Simulation summary

Task: estimate the HISS result for hydrogen interstitial (H_i) in a-In-Ga-Mg-O with In:Ga:Mg = 1:1:1 (remark: a learned potential made the glass; not checked against measurements; only 9 of 18 sites gave a value; a larger cell would probably lower r2SCAN's barrier at some sites).
Answer: site-to-site standard deviation of the minimum single-hop barrier from metal-bound H to a hydroxyl, q = -1 0.61 eV

Task: estimate the HISS result for fluorine interstitial (F_i) in a-In-Ga-Zn-O with In:Ga:Zn = 2:1:3 (remark: a learned potential made the glass; not checked against measurements; a lower hop is often missed; one hop doesn't show how mobile it is).
Answer: σ_site of the lowest single-jump barrier for F migration, charge -1 0.31 eV